hexagonal Hf6Si2P (P-62m)
functional: PET-OMat-S (machine-learned potential)
elastic constant C44: 88.67 GPa
ν_H: 0.287
isotropic aggregate V_P: 4.526 km/s
aggregate shear-wave velocity V_S: 2.474 km/s
θ_D from elastic constants: 310.1 K

rhombohedral MgCdSeTe (R3m)
functional: hybrid DFT (HSE06)
V/N: 30.9 Å³ per atom

trigonal Li3AcBi2 (P-3m1)
functional: DFT-PBEsol
lowest Γ-point phonon frequency excluding acoustic modes (imaginary reported as negative): 60.84 1/cm

SnCd3S4 (I-42m)
functional: PET-OMAD-S (machine-learned potential)
V/N: 26.7 Å³ per atom

rhombohedral Cd2Hg3S2Te3 (R3m), (11-20) facet, d_slab = 8.8 Å
functional: DFT (LDA)
remark: doubtful: it includes the strain energy of another functional's geometry
surface energy per unit area: 0.26 J m⁻²

trigonal Rb2KTa2NbO9 (P3m1)
functional: DFT (r2SCAN)
elastic constant C44: 28.72 GPa
maximum zone-centre vibrational frequency of the computational cell: 871.7 1/cm
energy relative to the composition-weighted average of Rb2KNb3O9 and Rb2KTa3O9 in their P3m1 forms: 2.595 meV per atom
ν_H: 0.383
isotropic aggregate V_P: 5.036 km/s
aggregate shear-wave velocity V_S: 2.190 km/s

YMnGe, (001)-oriented slab, ~14 Å thick, indexed on the ordered crystal's axes
functional: HISS
remark: doubtful
workfunction: 2.81 eV

hexagonal Sc3Pt2Ga3 (P-62m)
functional: hybrid DFT (HSE06)
computed band gap E_g: 0.00 eV